{"compound": "LiTlHfF6", "space_group": "P312, No. 149", "method": "r²SCAN", "volume [Å³/atom]": 17.0}
{"compound": "SrAgIn2Ge", "space_group": "I4mm, No. 107", "method": "r²SCAN", "formation energy [eV/atom]": -0.42}
{"compound": "CdAs2", "space_group": "I4122, No. 98", "system": "+0.8% uniaxial strain along [001]", "method": "PET-OMAD-S (machine-learned potential)", "remark": "without LO-TO splitting", "highest zone-center phonon [cm-1]": 246}
{"compound": "Ti2Au2NiCuZn2", "space_group": "P-4m2, No. 115", "method": "HSEsol+SOC", "calculated band gap [eV]": 0.00}
{"compound": "InAl2Sb3", "space_group": "Pmn21", "method": "r²SCAN", "formation energy [eV/atom]": -0.24}
{"compound": "TiPdTe4", "space_group": "P-3m1", "system": "on the lattice of PtPdTe4", "method": "r²SCAN", "mean distance to the nearest neighbour [Å]": 2.740, "mean distance from the Ti site to its 6 nearest neighbours [Å]": 2.801}
{"compound": "AgCu2AsTe4", "space_group": "I-42m", "method": "r²SCAN", "remark": "without LO-TO splitting", "highest zone-center phonon [cm-1]": 195}
{"compound": "Mg5Y", "space_group": "Cmmm, No. 65", "method": "MS-PBEl", "density of states within about 0.2 eV of the Fermi level [states/eV per atom]": 0.565}
{"compound": "Sr5Se2S2Te", "space_group": "Cm, No. 8", "method": "r²SCAN", "density [g/cm³]": 4.230, "mean distance to the nearest neighbour [Å]": 3.045, "lattice constant a [Å]": 14.00, "lattice constant b [Å]": 6.301, "lattice constant c [Å]": 9.907, "β of the conventional cell [°]": 134.9}
{"compound": "MgZn4Se5", "space_group": "I-4m2, No. 119", "system": "-4.5% biaxial strain in the (001) plane", "method": "r²SCAN", "lattice constant a [Å]": 3.859, "lattice constant c [Å]": 30.15, "density [g/cm³]": 5.035, "mean distance to the nearest neighbour [Å]": 2.439, "shortest distance from Mg to its first shell of neighbours [Å]": 2.529, "longest distance from Mg to its first shell of neighbours [Å]": 2.529}
{"compound": "TaRhPt", "space_group": "P63/mmc, No. 194", "method": "PBEsol", "density of states within about 0.2 eV of the Fermi level [states/eV per atom]": 0.469, "shear modulus (Hill average) [GPa]": 80.03, "Young's modulus (Hill average) [GPa]": 219.0, "elastic constant C11 [GPa]": 430.2, "elastic constant C12 [GPa]": 244.0, "elastic constant C13 [GPa]": 169.1}
{"compound": "TiWRuAl3", "space_group": "Amm2, No. 38", "method": "PBEsol", "formation energy [eV/atom]": -0.36}
{"compound": "Zr2NS", "space_group": "P63/mmc, No. 194", "method": "MACE-MPA-0 (machine-learned potential)", "formation energy [eV/atom]": -1.66}
{"compound": "In2SSe2", "space_group": "Cc, No. 9", "method": "BEEF-vdW", "volume [Å³/atom]": 31.0}
{"compound": "Ba2Te2SeS", "space_group": "P1, No. 1", "system": "+2.4% biaxial strain in the (001) plane", "method": "evGW0@r2SCAN", "calculated smallest direct gap [eV]": 2.294}
{"compound": "Zn4SSeTe2", "space_group": "P3m1, No. 156", "method": "r²SCAN", "volume [Å³/atom]": 24.8}